When YBiMg2O6 in R3 is calculated with r2SCAN, the formation energy is -2.5 eV/atom. We ran r2SCAN on hexagonal GeIn₃PtRhY₃ in P6̄, no. 174 and found that its formation energy is -1.0 eV/atom. When BaRhH3 in C2221 is calculated with r2SCAN, the formation energy is -0.6 eV/atom. We ran r2SCAN on CaMg9Pt2 in I41/amd and found that its formation energy is -0.4 eV/atom. We ran r²SCAN+U on triclinic Fe₅Mn₃O₁₂ in P1, no. 1 and found that its formation energy is -1.8 eV/atom. We ran r2SCAN on trigonal AsAuLa in P3m1, no. 156 and found that its formation energy is -1.1 eV/atom. When triclinic C₁₄H₁₄Br₂O₂Se in P1̄, no. 2 is calculated with r²SCAN+rVV10, the formation energy is -0.1 eV/atom. We ran r2SCAN on CsKZnH4 in Cmcm and found that its formation energy is -0.3 eV/atom. We ran r2SCAN on La6PdAu2N in P21/c and found that its formation energy is -0.8 eV/atom. When MgZn2-type ErTc₂ is calculated with r2SCAN, the formation energy is -0.3 eV/atom. When orthorhombic NbNi₁₀Y in Pmmm, no. 47 is calculated with r2SCAN, the formation energy is -0.2 eV/atom. We ran r2SCAN on Ni2Rh3Ir in P4/mmm and found that its formation energy is 0.0 eV/atom.